First-principles data

Ba₄PtI₃ (space group P2/c) was studied in r2SCAN+rVV10, where its magnetic moment equals 0.0 μB/atom. ZrV₄B₂ (space group Cmmm) was studied in r²SCAN, where its colour CIELAB (L*) equals 78, its colour CIELAB (a*) equals -1, its colour CIELAB (b*) equals -1 and its colour CIELAB (C*) equals 1.